DFT results

Formula  Symmetry  System  experiment  Method  Remark  CBM effective mass [m0]
wurtzite CdS  No. 186  biaxial ε∥ = -2.4%, (112̄0) plane  unstrained CdS (P63mc): electron mass = 0.21 m_e (average weighted mass)  rSCAN  -  0.15
Sc2TiSiO7  Cm  -0.5% uniaxial strain along [100]  -  DFT (PBEsol)  doubtful  3.48
Ga₂InP₃  No. 156  -  -  GLLB-SC  -  0.11
SrCaAsI  Pmm2  -  -  rev-vdW-DF2  -  0.25
alpha-V₂O₅  -  biaxial ε∥ = -1.5%, (100) plane  -  DFT-LDA  doubtful: it relaxed to a cell whose proportions differ from the given one's by over 8%  2.13
SiO2  C2/c  -0.8% biaxial strain in the (010) plane  SiO2 (amorphous): electron mass = 0.5 m_e (film, tunnelling effective mass, thermally grown thin oxide, Fowler-Nordheim tunnelling)  AM05  -  0.56
AgP₂BiSe₆  -  sheet  -  DFT (PBE)  -  0.20
ordered Ge₀.₃Si₀.₇  No. 8  +2.4% strain along [100], no Poisson relaxation  -  DFT (PBE)  doubtful  0.27
ordered Na₀.₅Li₀.₅S  No. 156  (0001)-plane biaxial strain: +1.5%, cell clamped out of plane  -  DFT (PBEsol)  -  0.52
Pb3ZrTi2O9  Cmm2  +2.25% shear strain between [010] and [100]  -  DFT (PBE)  doubtful  1.15
Al₃As₂Sb  No. 8  same cell size and shape as Ga₃As₂Sb  -  DFT (PBEsol)  doubtful  0.32
ordered In₀.₂₅Ga₀.₇₅P  No. 160  biaxial ε∥ = +2.4%, (112̄0) plane  -  DFT (PBEsol)  -  0.08
MgSnZn₂O₄  No. 111  -  -  DFT (PBE)  doubtful  0.43
InGaAl₂O₆  No. 146  (0001)-plane biaxial strain: +1%, cell clamped out of plane  -  DFT (PBE)  -  0.28
Mg₂LaTaO₆  No. 148  biaxial ε∥ = -2%, (0001) plane  -  DFT (PBEsol)  -  1.37
PbZnO₂  No. 129  (001)-plane biaxial strain: +3%, cell clamped out of plane  -  DFT-LDA  doubtful: the gap is so narrow that the bands may be inverted  0.24